Computed values

GaO (space group Immm), (010) surface, 4.0 Å film
functional: HISS
calculated bandgap: 4.2 eV

TaNbInC (space group P-6m2), (11-20) surface, 7.9 Å film
functional: HSE06
calculated bandgap: 0.0 eV

PdNi5 (space group #164)
functional: GGA-PBEsol
calculated bandgap: 0.0 eV

RuCuGa2 (space group #123)
functional: LDA (VWN)
calculated bandgap: 0.0 eV

Ti2Pd2Sn(10-11) (space group #166), 7.4 Å thick
functional: HSE06
calculated bandgap: 0.0 eV

WPt2Ni2(001) (space group #12), 8.6 Å thick
functional: BEEF-vdW
calculated bandgap: 0.0 eV

PtSnWS6 (space group C2)
functional: PBE0
calculated bandgap: 1.2 eV

BaMg2As2 (space group I4/mmm), (100) surface, 12.9 Å film
functional: r²SCAN
calculated bandgap: 0.8 eV

RbGdTe4(100) (space group #125), 13.5 Å thick
functional: HSEsol
calculated bandgap: 1.4 eV

NiAl4 (space group #139)
functional: HSE06
calculated bandgap: 0.0 eV

MgMn2F6(0001) (space group #148), 20.3 Å thick
functional: GGA-PBEsol
remark: doubtful: the cell's symmetry or starting geometry may have kept it from a lower structure
calculated bandgap: 2.0 eV

MgV2Cl6 (space group #12), 2D form, 2 monolayers
functional: HSE12
remark: not the ground state
calculated bandgap: 4.9 eV